DFT results

- Al2Bi2Ca [P6_3/mmc, No. 194]: DFT (r2SCAN) Hill-averaged shear modulus GH 26.78 GPa, Hill-averaged Young's modulus 66.49 GPa, C11 82.50 GPa, C12 26.49 GPa, C13 23.96 GPa, C33 72.49 GPa
- Cu2ZnVS4 [I-42m]: PET-OMat-S (machine-learned potential) Hill-averaged shear modulus GH 23.12 GPa, Hill-averaged Young's modulus 63.05 GPa, Poisson's ratio (Hill) 0.364, longitudinal wave velocity of the polycrystalline aggregate 5.127 km s⁻¹, transverse sound velocity vt of the polycrystalline aggregate 2.373 km s⁻¹, ΘD (elastic) 299.3 K
- Fe3MnNi3Pt [Cm, No. 8]: MACE-MPA-0 (machine-learned potential) (remark: not the ground state) Hill-averaged shear modulus GH 74.85 GPa, Hill-averaged Young's modulus 196.2 GPa, Poisson's ratio (Hill) 0.311, longitudinal wave velocity of the polycrystalline aggregate 5.189 km s⁻¹, transverse sound velocity vt of the polycrystalline aggregate 2.720 km s⁻¹, ΘD (elastic) 393.7 K
- Al2Ga3P4Sb [Imm2, No. 44]: PET-OMAD-S (machine-learned potential) Hill-averaged shear modulus GH 37.55 GPa, Hill-averaged Young's modulus 96.03 GPa, Poisson's ratio (Hill) 0.279, Vickers hardness (empirical model) 5.670 GPa, longitudinal wave velocity of the polycrystalline aggregate 5.612 km s⁻¹, transverse sound velocity vt of the polycrystalline aggregate 3.109 km s⁻¹
- LiNbO3-type NiO3Ti: MACE-MPA-0 (machine-learned potential) (remark: not the ground state) Hill-averaged shear modulus GH 64.85 GPa, Hill-averaged Young's modulus 172.8 GPa, C11 290.2 GPa, C12 128.7 GPa, C13 116.3 GPa, C33 251.7 GPa
- MnTaV6 [Cmmm, No. 65]: PET-OMat-S (machine-learned potential) Hill-averaged shear modulus GH 28.53 GPa, Hill-averaged Young's modulus 81.35 GPa, Poisson's ratio (Hill) 0.425, longitudinal wave velocity of the polycrystalline aggregate 5.172 km s⁻¹, transverse sound velocity vt of the polycrystalline aggregate 1.864 km s⁻¹, ΘD (elastic) 263.5 K
- Ti3VAl2N2 [P-3m1], P-3m1 order with 17% unlike pairs: MACE-MPA-0 (machine-learned potential) Hill-averaged shear modulus GH 112.1 GPa, Hill-averaged Young's modulus 276.4 GPa, maximum zone-centre phonon frequency ω_max of the modelled cell 561.3 cm⁻¹, E − E(P3m1 ordering) 0.577 meV per atom, Poisson's ratio (Hill) 0.233, longitudinal wave velocity of the polycrystalline aggregate 8.480 km s⁻¹
- Al3CNb5 [P6_3/mcm, No. 193]: PET-OMAD-S (machine-learned potential) Hill-averaged shear modulus GH 80.65 GPa, Hill-averaged Young's modulus 204.3 GPa, C11 250.0 GPa, C12 78.72 GPa, C13 107.9 GPa, C33 222.6 GPa
- Sc2Pd2Ge3 [Cmcm]: PET-OMat-S (machine-learned potential) Hill-averaged shear modulus GH 41.18 GPa, Hill-averaged Young's modulus 109.5 GPa, Poisson's ratio (Hill) 0.329, longitudinal wave velocity of the polycrystalline aggregate 4.849 km s⁻¹, transverse sound velocity vt of the polycrystalline aggregate 2.447 km s⁻¹, ΘD (elastic) 311.9 K
- Co2Ge4Pt [R-3m, No. 166]: MACE-MPA-0 (machine-learned potential) Hill-averaged shear modulus GH 47.15 GPa, Hill-averaged Young's modulus 127.9 GPa, C11 178.1 GPa, C12 129.3 GPa, C13 113.3 GPa, C33 284.2 GPa
- FeW4 [I4/m, No. 87]: MACE-MPA-0 (machine-learned potential) Hill-averaged shear modulus GH 104.7 GPa, Hill-averaged Young's modulus 279.6 GPa, C11 412.0 GPa, C12 209.3 GPa, C13 216.6 GPa, C33 448.8 GPa
- AlGaN2 [P-3m1, No. 164]: optPBE-vdW Hill-averaged shear modulus GH 171.0 GPa, Hill-averaged Young's modulus 411.0 GPa, C11 512.1 GPa, C12 114.8 GPa, C13 62.67 GPa